Ti segregated at the Σ5 (310)[001] symmetric tilt grain boundary in fcc Ir, X_Ir substitutional at the GB, distance to GB plane 2.9 Å, one X atom per 0.94 nm² | r²SCAN (remark: this method missed its lab check) | energy of the segregated solute minus that of the solute on a substitutional site in bulk Ir: 0.12 eV